Q: What does r2SCAN meta-GGA give for Ge replacing Al in Ti₂MnPt₂CuAl₂ [#115] (1-in-8 replacement)?
A: The substitution energy is 1.43 eV.

Q: What does r2SCAN meta-GGA give for the (010) surface of MoPAs [Cmc21] (11.5 Å film)?
A: The mean nearest-neighbour (NN) spacing is 2.371 Å, the film thickness (nucleus to nucleus) is 10.50 Å and the shortest interatomic contact is 2.278 Å.

Q: What does DFT (PBEsol) give for the (110) facet of disilicon carbide [#10] (7.7 Å thick)?
A: The DOS near E_F (about ±0.2 eV) is 0.191 states/eV per atom.

Q: What does HSE06 hybrid DFT give for Bi replacing Cu in rhombohedral ScCuO₂ (1-in-7 replacement) (remark: doubtful: differences from other cells or methods may come from unequal k-meshes, smearings or other settings)?
A: The maximum site-projected spin moment is 0.248 Bohr magnetons.

Q: What does vdW-DF-cx give for Al substituting for Mn in MnGa2Se4 [I-4] (1 in 5)?
A: The total spin magnetic moment of the cell is 19.07 Bohr magnetons and the maximum site-projected spin moment is 4.260 Bohr magnetons.

Task: estimate the r²SCANh result for Ir replacing Nb in trigonal LN (1-in-8 replacement) (remark: doubtful: the run may have ended in a false, metastable or unconverged electronic or spin state).
Answer: computed largest energy gap near the Fermi level 1.472 eV and computed E_LUMO − E_HOMO 0.000 eV
Experimentally, undoped LiNbO3 (trigonal, R3c) has a band gap of 4.2 eV (single crystal).

Q: What does r²SCAN+D3(BJ) give for a neutral vacant S site (site 6 of 10) in Ta₃NbMoS₁₀ [#160] (45 atoms per supercell, pure elements as reference)?
A: The defect formation enthalpy ΔH_f is 2.97 eV.

Q: What does HSE06 hybrid DFT give for a neutral vacant vanadium site in VRu₂Zn [#225] (32 atoms per supercell, pure elements as reference) (remark: doubtful: it includes the strain energy of another functional's geometry)?
A: The defect formation enthalpy ΔH_f is 5.38 eV.